First-principles data

## ZrGeSiS6 (P2)
GGA-PBE results
mean distance from the Zr site to its 4 nearest neighbours: 2.397 Å

## HfZrS2Se2 (C2)
GGA-PBEsol results
mean distance from the Zr site to its 4 nearest neighbours: 2.466 Å

## ZrSi2N4 (Pm)
GGA-PBE results
mean distance from the Zr site to its 4 nearest neighbours: 2.029 Å

## ZrSiN2O (Cc)
r²SCAN results
mean distance from the Zr site to its 4 nearest neighbours: 2.078 Å

## Zr3Si3N8 (Pm)
GGA-PBEsol results
mean distance from the Zr site to its 4 nearest neighbours: 2.042 Å

## ZrSi2O6 (C2)
GGA-PBE results
mean distance from the Zr site to its 4 nearest neighbours: 1.965 Å

## GeZr2O6 (C2)
GGA-PBEsol results
mean distance from the Zr site to its 4 nearest neighbours: 1.983 Å

## ZrSiO4 (Cm)
r²SCAN results
mean distance from the Zr site to its 4 nearest neighbours: 1.949 Å